We ran GGA-PBEsol on KHS [P2<sub>1</sub>/m, monoclinic] (biaxial ε<sub>∥</sub> = -1.2%, (001) plane) and found that its ΔE vs. the undeformed cell is 0.839 meV per atom and its mean in-plane normal stress in the tension-positive convention is -0.518 GPa.
We ran GGA-PBEsol on GaSb [R-3m, rhombohedral] (under uniaxial strain of -1% in the [0001] direction) and found that its ΔE vs. the undeformed cell is 0.776 meV per atom and its uniaxial stress (tension positive) is -0.897 GPa.
We ran MACE-MPA-0 (machine-learned potential) on SnIn<sub>2</sub>ZnO<sub>6</sub> [R3, rhombohedral] (under uniaxial strain of -1.2% in the [0001] direction) and found that its ΔE vs. the undeformed cell is 0.871 meV per atom and its uniaxial stress (tension positive) is -1.864 GPa.
We ran SevenNet-0 (machine-learned potential) on wurtzite ZnSe (shear strain of +3.6% between the [11-20] and [1-100] directions) and found that its ΔE vs. the undeformed cell is 2.035 meV per atom and its stress in shear is 0.764 GPa.
When SnFeRuZr [F-43m, cubic] (under uniaxial strain of +1.6% in the [110] direction) is calculated with r²SCAN, the ΔE vs. the undeformed cell is 3.449 meV per atom and the uniaxial stress (tension positive) is 4.322 GPa.
When hexagonal CdTe (under uniaxial strain of +1% in the [0001] direction) is calculated with optB88-vdW, the ΔE vs. the undeformed cell is 0.561 meV per atom and the uniaxial stress (tension positive) is 0.491 GPa.
We ran r2SCAN+D3(BJ) on MgTe [R-3m, rhombohedral] (under uniaxial strain of -3% in the [11-20] direction) and found that its ΔE vs. the undeformed cell is 3.577 meV per atom and its uniaxial stress (tension positive) is -1.178 GPa.
We ran GGA-PBEsol on Ba2ZnTe2F2 [P-4m2] (+2.25% shear strain between [001] and [100]) and found that its ΔE vs. the undeformed cell is 1.245 meV per atom and its stress in shear is 0.687 GPa.
We ran LDA on TlSiS<sub>3</sub> [P-31m, trigonal] (biaxial ε<sub>∥</sub> = +1.5%, (0001) plane) and found that its ΔE vs. the undeformed cell is 3.711 meV per atom and its mean in-plane normal stress in the tension-positive convention is 1.894 GPa.
We ran r²SCAN on Bi<sub>2</sub>O<sub>2</sub>Se [I4/mmm, tetragonal] (biaxial ε<sub>∥</sub> = +3%, (110) plane) and found that its ΔE vs. the undeformed cell is 15.74 meV per atom and its mean in-plane normal stress in the tension-positive convention is 4.455 GPa.
When Al2PSb [P-4m2] (-2% biaxial strain in the (110) plane) is calculated with optPBE-vdW, the ΔE vs. the undeformed cell is 6.587 meV per atom and the mean in-plane normal stress in the tension-positive convention is -2.101 GPa.
When Ga9NAs8 [P31m] (+2.4% biaxial strain in the (10-10) plane) is calculated with GGA-PBEsol, the ΔE vs. the undeformed cell is 11.53 meV per atom and the mean in-plane normal stress in the tension-positive convention is 3.583 GPa.
We ran PET-OMAD-S (machine-learned potential) on GaIn<sub>3</sub>AsPSb<sub>2</sub> [Cm, monoclinic] (biaxial ε<sub>∥</sub> = -0.5%, (001) plane) and found that its ΔE vs. the undeformed cell is 0.345 meV per atom and its mean in-plane normal stress in the tension-positive convention is -0.396 GPa.
When AgYSe<sub>2</sub> [C2/m, monoclinic] (biaxial ε<sub>∥</sub> = -0.5%, (010) plane) is calculated with SevenNet-l3i5 (machine-learned potential), the ΔE vs. the undeformed cell is 0.296 meV per atom and the mean in-plane normal stress in the tension-positive convention is -0.363 GPa.
When Ba2CaWO6 [C2/m] (-1% uniaxial strain along [001]) is calculated with r²SCAN, the ΔE vs. the undeformed cell is 0.765 meV per atom and the uniaxial stress (tension positive) is -1.680 GPa.
We ran r²SCAN on TiSi<sub>4</sub>TaC<sub>6</sub> [P3m1, trigonal] (biaxial ε<sub>∥</sub> = +2.4%, (10-10) plane) and found that its ΔE vs. the undeformed cell is 18.32 meV per atom and its mean in-plane normal stress in the tension-positive convention is 10.36 GPa.
When NbAs [I4<sub>1</sub>md, tetragonal] (biaxial ε<sub>∥</sub> = +1.2%, (100) plane) is calculated with GGA-PBEsol, the ΔE vs. the undeformed cell is 3.390 meV per atom and the mean in-plane normal stress in the tension-positive convention is 2.752 GPa.
We ran PET-OMat-S (machine-learned potential) on BiSn<sub>6</sub>Au<sub>3</sub>Sb<sub>2</sub> [C2/m, monoclinic] (under uniaxial strain of +1.5% in the [001] direction) and found that its ΔE vs. the undeformed cell is 1.049 meV per atom and its uniaxial stress (tension positive) is 0.825 GPa.
We ran LDA on Mg2Pb3S3Se2 [R-3m] (-2% biaxial strain in the (10-10) plane) and found that its ΔE vs. the undeformed cell is 6.730 meV per atom and its mean in-plane normal stress in the tension-positive convention is -2.387 GPa.
We ran r²SCAN on In<sub>6</sub>NP<sub>2</sub>As<sub>3</sub> [P3m1, trigonal] (biaxial ε<sub>∥</sub> = +1%, (0001) plane) and found that its ΔE vs. the undeformed cell is 2.053 meV per atom and its mean in-plane normal stress in the tension-positive convention is 1.283 GPa.
We ran PET-OMAD-S (machine-learned potential) on ordered PtS<sub>0.5</sub>Se<sub>0.5</sub> [P-4m2, tetragonal] (uniaxially strained by -3% along [110], zero transverse strain) and found that its ΔE vs. the undeformed cell is 6.426 meV per atom and its uniaxial stress (tension positive) is -3.562 GPa.
We ran GGA-PBEsol on WMoNaCs<sub>3</sub>O<sub>8</sub> [P3m1, trigonal] (biaxial ε<sub>∥</sub> = +0.5%, (0001) plane) and found that its ΔE vs. the undeformed cell is 0.191 meV per atom and its mean in-plane normal stress in the tension-positive convention is 0.302 GPa.
When Ga5Al2As4Sb3 [R3m] (-1.5% biaxial strain in the (10-10) plane, other dimensions held) is calculated with r2SCAN+D4, the ΔE vs. the undeformed cell is 5.861 meV per atom and the mean in-plane normal stress in the tension-positive convention is -2.585 GPa.
We ran GGA-PBEsol on Al<sub>2</sub>GaInP<sub>2</sub>Sb<sub>2</sub> [P2, monoclinic] (biaxial ε<sub>∥</sub> = -1.2%, (001) plane) and found that its ΔE vs. the undeformed cell is 2.164 meV per atom and its mean in-plane normal stress in the tension-positive convention is -1.144 GPa.